DFT results

Within DFT (PBEsol), SnCdTe2 [No. 123] is found to have a N(E) within ~0.2 eV of E_F of 0.234 states/eV per atom, a ⟨v_F⟩ of 6.682 10⁵ m/s, a G_Hill of 23.48 GPa, a Hill-averaged Young's modulus of 61.15 GPa, a C11 of 80.66 GPa and a C12 of 51.32 GPa.
Within DFT (r2SCAN), MoN [F-43m] is found to have a N(E) within ~0.2 eV of E_F of 1.049 states/eV per atom, a ⟨v_F⟩ of 3.817 10⁵ m/s and a relative total energy (P63/mmc phase taken as zero) of 370.3 meV atom⁻¹.
Within SCAN+rVV10, Li7Rh [No. 225] (strained +3.38% in shear between [001] and [110]) is found to have a N(E) within ~0.2 eV of E_F of 0.376 states/eV per atom, a strain energy of 2.014 meV atom⁻¹ and a tangential stress of 0.539 GPa.
TaZr2Te6 [No. 12] (strained +3% in shear between [100] and [010]) was studied in DFT (LDA), where its N(E) within ~0.2 eV of E_F equals 0.481 states/eV per atom.
Within r2SCAN+rVV10, SrLi2InGe [I4mm] is found to have a N(E) within ~0.2 eV of E_F of 0.439 states/eV per atom.
1T-TiSe2 [P-3m1] (at 0.5 GPa) was studied in r2SCAN+rVV10, where its N(E) within ~0.2 eV of E_F equals 0.227 states/eV per atom and its ⟨v_F⟩ equals 3.246 10⁵ m/s.
AlGaCo [No. 131] (under uniaxial strain of +1% in the [001] direction) was studied in DFT (PBEsol), where its N(E) within ~0.2 eV of E_F equals 0.513 states/eV per atom, its strain energy equals 1.311 meV atom⁻¹ and its uniaxial stress (tension positive) equals 2.837 GPa.
Within DFT (PBEsol), In8Co [No. 189] (under biaxial strain of +0.75% in the (0001) plane) is found to have a N(E) within ~0.2 eV of E_F of 0.437 states/eV per atom and a ⟨σ_∥⟩ (tension positive) of 0.571 GPa.